We ran the Bethe-Salpeter equation for an X-ray absorption spectrum (on r2SCAN's bands) on rhombohedral H₃O₄N [R3, #146] and found that its N K-edge XANES first-peak cross section (BSE) is 7.348 Mb. We ran r2SCAN+rVV10 on alpha-quartz BeF2 [P3121] and found that its computed energy gap is 9.46 eV. We ran optB86b-vdW on Hg4(BF4)F [P1] and found that its volumetric mass density is 7.44 g/cm³ and its energy relative to competing phases is 18 meV per atom. We ran r2SCAN+rVV10 on trigonal SnGe₂Te₃ [P3m1, #156] and found that its computed energy gap is 0.48 eV. When ScHf3C4 [Pm-3m] is calculated with DFT (r2SCAN), the formation energy from the elements is -0.91 eV per atom. When cubic Na₃NXe [Pm-3m, #221] (temperature: 300) is calculated with r2SCAN+rVV10, the highest principal lattice thermal conductivity (LTC) at 300 K from an r2SCAN phonon BTE calculation is 1.67 W/mK, the Tr(κ_L)/3 of the isotopically pure material at 300 K (BTE, r2SCAN functional) is 1.67 W/mK, the r2SCAN BTE 4ph share of heat-carrying phonon scattering at T = 300 K is 31 % and the thermal-conductivity-weighted median phonon mean free path at 300 K from r2SCAN BTE calculations is 3.5 nm. When Ag2BiInTe4 [I-42m] is calculated with r2SCAN+rVV10 (remark: without LO-TO splitting), the highest phonon wavenumber at q = 0 (without LO–TO splitting) is 164 cm⁻¹. When hexagonal ZnSr [P6₃/mmc, #194] is calculated with DFT (r2SCAN), the magnetic moment is 0.00 μB/atom. When Ta5O11 [P-4m2] is calculated with r2SCAN+rVV10, the lowest plasma energy ħω_p over all polarisations is 0.18 eV, the solar-weighted absorptance of a planar surface is 58 %, the −ε_1/ε_2 at 633 nm is 0.00, the reflectance at 633 nm is 37 %, the luminous transmittance in daylight (10 nm film) is 86 % and the reflectance contrast between polarisations at 633 nm is 27 points. When CsRbSeO4 [C2/m] is calculated with DFT (r2SCAN), the computed energy gap is 4.60 eV. We ran DFT (r2SCAN) on cubic HfS [Fm-3m, #225] and found that its atomic volume is 17.1 Å³ per atom. When tetragonal RbC₂H [P4/nmm, #129] is calculated with r2SCAN+rVV10, the atomic volume is 21.1 Å³ per atom. When orthorhombic ZnYCsSe₃ [Cmcm, #63] is calculated with r2SCAN+rVV10, the computed energy gap is 2.55 eV. Experiment gives it an optical gap of 2.41 eV (orthorhombic, (010) face). When Cu3TaPdTe4 [P-43m] (temperature: 300, bands: hse06, carriers: holes, doping: 19) is calculated with phonons at Γ and the response to a field (r2SCAN), the total (electronic + ionic) dielectric constant passed to AMSET is 12.8 and the effective phonon energy for polar optical scattering is 11 meV. When orthorhombic TaTlB₂O₆ [Pmn2₁, #31] is calculated with DFT (r2SCAN), the formation energy from the elements is -2.55 eV per atom. We ran hybrid DFT (HSE06) on monoclinic FeKSeS [C2, #5] and found that its computed energy gap is 2.25 eV. We ran DFT (PBEsol) on hexagonal Ti₂B₂C [P6₃/mmc, #194] and found that its atomic volume is 9.0 Å³ per atom. We ran DFT (r2SCAN) on CaLaH4F [R3m] and found that its atomic volume is 12.4 Å³ per atom. When rhombohedral NbCuS₂ [R3m, #160] (temperature: 300) is calculated with Boltzmann equation in PET-MAD, on a structure that the potential relaxed and DFT didn't, the isotropic average of the lattice thermal conductivity κ_l at 300 K from MLP-based BTE calculations is 5.04 W/mK, the κ_L along the highest-κ_L direction (BTE, MLIP, 300 K) is 5.04 W/mK, the κ_L along the lowest-κ direction at 300 K (MLIP, BTE) is 5.04 W/mK, the lattice thermal conductivity anisotropy ratio κ_max/κ_min at 300 K (BTE, machine-learned potential) is 1.00, the κ_L,avg (300 K, isotopically pure, BTE, MLIP) is 5.06 W/mK and the avg. phonon linewidth/frequency (300 K, BTE, ML potential) is 4.8 %. When orthorhombic CuTlTe [Pnma, #62] is calculated with r2SCAN+rVV10, the volumetric mass density is 9.07 g/cm³, the energy relative to competing phases is 51 meV per atom and the cohesive energy E_c is 3.16 eV per atom. When cubic Tl₂TmNa [Fm-3m, #225] is calculated with PBEsol, quasi-harmonic to first order, the PBEsol coefficient of linear thermal expansion (CLTE) at 300 K, averaged over the three axes is 19.5 ppm/K and the GGA-PBEsol mean Grüneisen coefficient at 300 K is 1.56. We ran hybrid DFT (HSE06) on tetragonal ZnLuPO [P4/nmm, #129] and found that its computed smallest valence-to-conduction band separation at the same k-point is 1.97 eV. When monoclinic TaNdO₄ [P2₁/c, #14] is calculated with DFT (r2SCAN) (remark: without LO-TO splitting), the highest phonon wavenumber at q = 0 (without LO–TO splitting) is 862 cm⁻¹. When tetragonal RhBa₂H₄ [I4/mmm, #139] is calculated with r2SCAN+rVV10, the magnetic moment is 0.00 μB/atom.